{"compound": "SiC", "space_group": "P6_3mc", "system": "6H structure, tensile strain applied along [2-1-10], other strain components free to relax", "method": "r2SCAN", "remark": "on a coarse k-mesh that may miss the band edges", "E_g at σ_max(r2SCAN) [eV]": 0.00}